Computed values

Crystal; System; Theory; Remark; Result
bare TiN(100); inhibitor layer of benzaldehyde (bound by benzaldehyde → benzaldehyde*), 1.78 nm² cell; RPBE//r2SCAN+rVV10; r2SCAN+rVV10 missed its lab check on layers' densities and losses; reaction energy per added molecule (from 0 to 0.6 per nm²) 0.01 eV
model Ru native oxide: disordered RuO2 overlayer on Ru(0001), 3.8 OH per nm²; inhibitor layer of butylphosphonic acid (bound by BuPO3H2 + OH* → PC4H10O3* + H2O), 1.57 nm² cell; r2SCAN+rVV10; "this method missed its lab check on layers' densities and losses; one patch of a glass that a learned potential made; sensitive to the site"; reaction energy per added molecule (from 0 to 0.6 per nm²) -1.86 eV
bare Mo(110); inhibitor layer of iodoethane (bound by EtI → C2H5* + I*), 1.54 nm² cell; rev-vdW-DF2//r2SCAN+rVV10; r2SCAN+rVV10 missed its lab check on layers' densities and losses; reaction energy per added molecule (from 0 to 0.7 per nm²) -3.59 eV